Calculated properties

Formula  Symmetry  Functional  Result
La3AlVSe7  P63  r2SCAN+rVV10  mean Bader effective charge Q_B of La 1.86 e; mean Bader effective charge Q_B of Al 2.24 e; mean Bader effective charge Q_B of V 1.19 e; mean Bader effective charge Q_B of Se -1.29 e
triclinic Ag7MgZn4  P-1  DFT (r2SCAN)  number of electrons in occupied 4d states per Ag atom 9.9; occupied Ag 4d band centre relative to E_F -5.24 eV; number of electrons in occupied 3d states per Zn atom 10; occupied Zn 3d band centre relative to E_F -7.72 eV
triclinic In2Rb4S5  P-1  r2SCAN+rVV10  B/G ratio 2.33; longitudinal sound velocity 3.10 km s⁻¹; transverse sound velocity 1.62 km s⁻¹; Debye sound velocity v_D 1.81 km s⁻¹; Debye temperature 172 K; κ_L,min 0.36 W m⁻¹ K⁻¹
rhombohedral LiS2Tb  R-3m  DFT (r2SCAN)  V_zz(Li) 0.022 ×10²¹ V/m²; EFG asymmetry (Li) 0.00; absolute value of eQV_zz/h at the lithium nucleus 0.021 MHz; highest-frequency Li NQR line 0.011 MHz; V_zz(S) -0.29 ×10²¹ V/m²; EFG asymmetry (S) 0.00
SrRuIrO6  P312  hybrid DFT (HSE06)  computed electronic band gap 1.69 eV
RbCuMn2Cl8  P-3  r2SCAN+U+rVV10  Mn–Cl nearest-neighbor distance 2.28 Å; Cu–Cl nearest-neighbor distance 2.36 Å; Rb–Cl nearest-neighbor distance 3.51 Å
Y4Ir2Cu  R-3m  DFT (r2SCAN)  mean Bader effective charge Q_B of Y 1.56 e; mean Bader effective charge Q_B of Ir -2.64 e; mean Bader effective charge Q_B of Cu -0.96 e
orthorhombic Pb4Se3Te  Cmmm  r2SCAN+rVV10  average volume per atom 30.2 Å^3/atom
tetragonal BaS5Y2Zn  I4/mcm  DFT (r2SCAN)  shear modulus of elasticity 38.8 GPa; Young's modulus 98.5 GPa; Poisson ratio 0.27; mass per unit volume 4.48 g/cm^3; bulk modulus −V(∂P/∂V) 71.5 GPa; A^U 0.16
BiZrTaO6  P-31c  DFT (r2SCAN)  in-plane electron effective mass m*_ab 1.1 m0; electron mass parallel to the c-axis 0.58 m0
monoclinic Na3RhS6Ti2  C2/m  DFT (r2SCAN)  computed direct gap E_g^dir 0.21 eV
MnSnGe2Br8  P-1  r2SCAN+U+rVV10  Néel temperature 3.8 K; magnetic ordering temperature in the mean-field approximation 6.3 K; Weiss temperature θ_W -7.8 K; total magnon bandwidth W_mag 0.73 meV
cubic K4O12Pu3Rb  Im-3m  DFT (r2SCAN)  hole effective density of states (Nv) at room temperature 2e+20 per cm³; E(VB) − E(VB−1) in the spin channel of the valence-band maximum 0.01 eV; energy spacing ΔE between the α- and β-spin valence-band tops 0.90 eV
tetragonal AlMgSc2  P4/mmm  DFT (r2SCAN)  interband contribution to ε_2 at 3 eV 9.0; interband contribution to ε_2 at 5 eV 7.7
tetragonal La2MgSb2  P4/mbm  r2SCAN+rVV10  percentage of solar radiation absorbed by an opaque slab 54 %; luminous transmittance of a 10 nm thick film 30 %; hyperbolic window width 0.00 eV; average interband contribution to Im(ε) in the 800–2500 nm range 14
orthorhombic CoIrY  Imma  DFT (r2SCAN)  mass per unit volume 11.2 g/cm^3